crystal; case; method; remark; result
Si(100)-(2×1), with one H on each dimer atom; "etch step (*Si)2(*SiH)CH + H2O2(g) → (*Si)(*SiH)CH(OH) + *Si(OH) (H2O2 breaking the C-Si back bond; C in place of the reacting Si atom), 1.18 nm² cell"; r²SCAN+rVV10; -; ΔE_ZPE for forming the product from the separated reactants 0.11 eV
amorphous Si3N4 with 4.3 NH2 and 4.3 NH per nm²; etch step (*N)2(*NH)SiF + HF(g) + NH3(g) → (*N)2SiF2 + *NH2 + NH3(g) (HF breaking the Si-N back bond (to *NH), with NH3 as the proton's relay), at the Si that starts bonded to F at 1.61, N at 1.70, N at 1.78 and N at 1.82 Å, whose 1.70 Å bond breaks, 1.16 nm² cell; r²SCAN+rVV10; "its edge-sharing tetrahedra may be unusually reactive; one patch of a glass that a learned potential made; one site of one small amorphous model; other bonds change too; the surface is metastable, as it has a lower form"; zero-point energy correction to the reaction energy from separated reactants to separated products 0.10 eV
bare α-quartz SiO2(0001), closed by siloxane bridges; reaction Sn(NMe2)4 → Sn(NMe2)3* + NMe2* (dissociative adsorption), 1.44 nm² supercell; r²SCAN+rVV10; "another bond may react more easily; may be largely strain"; difference in zero-point energy between the product and the separated reactants (product minus reactants) 0.04 eV
H-terminated Si0.5Ge0.5(100)-(2×1) with one H per dimer atom; "etch step (*Si)SiH3 → *SiH + SiH2(g) (SiH2 leaving; once the site has reacted with 2 H2), at the Si initially bonded to H at 1.48, 1.48 and 1.49 Å and to Si at 2.35 Å, breaking its 1.48 Å and 2.35 Å bonds, 1.22 nm² cell"; r²SCAN+rVV10; "may include the relief of strain in an etched pit; one random arrangement of the alloy"; zero-point correction to the reaction energy to the separated products -0.17 eV
Ge(111), with one H on each top Ge atom; "etch step (*Ge)GeH3 → *GeH + GeH2(g) (GeH2 leaving; once the site has reacted with 2 H2), 1.25 nm² cell"; r²SCAN+rVV10; may include the relief of strain in an etched pit; zero-point correction to the reaction energy to the separated products -0.15 eV
hydroxylated rutile SnO2(110) at terminal and bridging OH coverages of 4.7 and 4.7 per nm²; "reaction O-H* + Sn(hmds)2 → O-Sn(hmds)* + SiMe3(NHSiMe3) (first ligand exchange; hmds = bis(trimethylsilyl)amido), 1.29 nm² supercell"; r²SCAN+rVV10; "other bonds change too; sensitive to the slab's thickness"; zero-point energy correction to the reaction energy from the separated reactants to the separated products -0.01 eV
hydroxyl-terminated hexagonal La2O3(0001) with a surface OH density of 10.0 nm⁻²; "reaction O-AlCl2* + H2O → O-AlCl(OH)* + HCl (co-reactant's ligand exchange; following O-H* + AlCl3 → O-AlCl2* + HCl; the grafted Al is bonded to one O and one OH of the surface), 1.20 nm² supercell"; r²SCAN+rVV10; other bonds change too; zero-point energy correction to the reaction energy from the separated reactants to the separated products -0.07 eV